Calculated properties

Compound  Case  Functional  Remark  Stable defect charge state q from VBM to CBM of Ge [e]
Ge vacancy defect near the (001) Ge/GeO$_2$ interface  0.1 Å from interface 2 in a-GeO$_2$, coordinated by 1 Ge and 3 O  HISS  one site in one model; shallow levels aren't counted; includes a wider rearrangement of the stack  0.00